DFT results

MACE-MPA-0 (machine-learned potential) predicts that a (100)-oriented gallium(III) sulfide surface in Imm2, No. 44 (3.6 Å film) has a surface energy γ of 0.30 J m⁻².
B3LYP predicts that a substitutional carbon impurity at the nitrogen site (CN) (next to 3 Al and 3 Sc) in YScAlN3 in P3m1, No. 156 (1 in 12) (remark: doubtful: the moment doesn't fit the electron count, so bands are partly filled on this k-mesh) has a calculated E_LUMO − E_HOMO of 0.000 eV, a cell spin magnetic moment of 0.750 Bohr magnetons and a highest spin magnetic moment among all atomic sites of 0.273 Bohr magnetons.
r2SCAN meta-GGA gives 6H-zinc sulfide in P6_3mc, No. 186 a calculated maximum gap around the Fermi energy of 2.592 eV and a calculated E_LUMO − E_HOMO of 2.592 eV. As measured, it has a band gap of 3.84 eV (6H).
DFT (PBEsol) predicts that a (111)-oriented LaIn3 surface in Pm-3m, No. 221 (8.1 Å film) has a DOS within ~0.2 eV of EF of 0.899 states/eV per atom.
r²SCAN+D3(BJ) gives a neutral niobium vacancy (VNb) in NbSnS4 in P3m1, No. 156 (24-atom cell) a DOS within ~0.4 eV of EF of 0.178 states/eV per atom.
PBE+D3(BJ) gives Sb2O3 in P21/c a formation enthalpy of -1.29 eV atom⁻¹. In experiments on Sb4O6 (cubic, Fd-3m), the formation enthalpy is -1409.2 kJ/mol (298 K).
revPBE gives corundum-type Ti2O3 in R-3c (remark: doubtful: it includes the strain energy of another functional's geometry) a formation enthalpy of -2.77 eV atom⁻¹. As measured, it has a formation enthalpy of -1521 kJ/mol (trigonal, 298 K).
r2SCAN meta-GGA gives a (010)-oriented orthorhombic lithium indium diselenide surface (4.2 Å film) a mean nearest-neighbour distance of 2.484 Å, a film thickness (nucleus to nucleus) of 2.684 Å and a closest atom–atom distance of 2.448 Å.